DFT results

According to r2SCAN, Ca on the Ba site (CaBa) (17-fold site) in Ba3Ag8Ga3 (space group P-1) (1 in 6) has a lattice constant a of 4.755 Å, a lattice constant b of 8.798 Å, a lattice constant c of 8.824 Å, a mean distance from the doped site to its 17 nearest neighbours of 3.419 Å and a change in volume per atom of -3.057 %.

According to r2SCAN+D3(BJ), AsSeCl (space group P3m1) has a lattice constant a of 3.700 Å, a lattice constant c of 6.040 Å, a density of 4.391 g/cm³, a mean distance to the nearest neighbour of 2.626 Å and a mean spacing of the layers of 6.040 Å.

At the r2SCAN level, In substituting for Si in MnFe2Si (space group Fm-3m) (1 in 8) (remark: doubtful: the run may have ended in a false, metastable or unconverged electronic or spin state) shows a lattice constant a of 5.687 Å, a mean distance from the doped site to its 8 nearest neighbours of 2.605 Å and a change in volume per atom of 7.709 %.

According to r2SCAN+D3(BJ), S substituting for I (2-fold site) in PoI4 (space group P-1) (1 in 24) has a lattice constant a of 7.378 Å, a lattice constant b of 8.153 Å, a lattice constant c of 7.948 Å, a mean distance from the doped site to its 2 nearest neighbours of 2.595 Å and a change in volume per atom of -1.594 %.

At the r2SCAN level, As on the Sb site (AsSb) (9-fold site) in BaPd6Sb4 (space group P-6m2) (1 in 12) shows a lattice constant a of 7.677 Å, a lattice constant c of 4.336 Å, a mean distance from the doped site to its 9 nearest neighbours of 2.639 Å and a change in volume per atom of -1.113 %.

According to r2SCAN+rVV10, Sb on the Mo site (SbMo) in WMoSSe3 (space group P-6m2) (1 in 6) has a lattice constant a of 3.304 Å, a lattice constant c of 25.91 Å, a mean distance from the doped site to its 6 nearest neighbours of 2.703 Å and a change in volume per atom of 2.161 %.

At the r2SCAN level, Hf on the Sc site (HfSc) in ScBiRu2O6 (space group R3) (1 in 4) shows a lattice constant a of 5.472 Å, a lattice constant c of 13.78 Å, a mean distance from the doped site to its 6 nearest neighbours of 2.114 Å and a change in volume per atom of 0.811 %.

At the r2SCAN level, Hf4TiC2N3 (space group Immm) shows a lattice constant a of 3.203 Å, a lattice constant b of 4.530 Å, a lattice constant c of 15.98 Å, a density of 11.86 g/cm³, a mean distance to the nearest neighbour of 2.241 Å and a shortest distance between two atoms of 2.205 Å.

At the HSE06 level, Cl substituting for I in SrAcO2I (space group I4mm) (11.1% Cl) shows a lattice constant a of 4.290 Å, a lattice constant c of 14.02 Å, a mean distance from the doped site to its 22 nearest neighbours of 4.102 Å and a change in volume per atom of -0.814 %.

At the r2SCAN+D3(BJ) level, Cu substituting for Cd in MgCdI4 (space group R-3m) (1 in 4) shows a lattice constant a of 4.175 Å, a lattice constant c of 41.39 Å, a mean distance from the doped site to its 6 nearest neighbours of 2.865 Å and a change in volume per atom of -1.524 %.

At the r2SCAN level, Mg4Zr8In19Pb (space group Cm) shows a lattice constant a of 12.58 Å, a lattice constant b of 8.894 Å and a lattice constant c of 12.61 Å.

According to r2SCAN, Nb substituting for Ti in Ti2AlN (space group P63/mmc) (1 in 16) has a lattice constant a of 2.979 Å, a lattice constant c of 13.67 Å, a mean distance from the doped site to its 3 nearest neighbours of 2.156 Å and a change in volume per atom of 0.446 %.

At the r2SCAN level, In on the Si site (InSi) (site 4 of 4) in Sn4Si4CGe7 (space group P1) (1 in 8) shows a lattice constant a of 3.986 Å, a lattice constant b of 7.047 Å, a lattice constant c of 13.96 Å, a mean distance from the doped site to its nearest neighbour of 2.244 Å and a change in volume per atom of 1.769 %.

According to r2SCAN, Bi on the Sn site (BiSn) (6-fold site) in SrSn2Te3 (space group Pmc21) (1 in 8) has a lattice constant a of 4.356 Å, a lattice constant b of 11.91 Å, a lattice constant c of 7.949 Å, a mean distance from the doped site to its 6 nearest neighbours of 3.273 Å and a change in volume per atom of -0.185 %.

According to r2SCAN, Ta5Rh4Pt (space group P4/mmm) has a lattice constant a of 2.842 Å, a lattice constant c of 19.46 Å, a density of 15.97 g/cm³, a mean distance to the nearest neighbour of 2.783 Å and a shortest distance between two atoms of 2.773 Å.

According to r2SCAN, Ca2Cu3NiAs4 (space group P-4m2) has a lattice constant a of 4.170 Å and a lattice constant c of 9.939 Å.